Computed values

uncovered Cu(111) substrate, one impact of a neutral 50 eV Ar atom, incidence angle 55° from the surface normal, impact parameters 1.26 and 0.38 Å to two top-layer Cu atoms, slab at 0 K | r2SCAN molecular dynamics (remark: one trajectory, not a mean) | kinetic energy of the reflected Ar: 33.70 eV | share of its energy that the reflected Ar keeps: 67.4 % | exit angle of the reflected Ar (from the normal): 55 degrees | scattering angle of the reflected Ar (from its incident direction): 70 degrees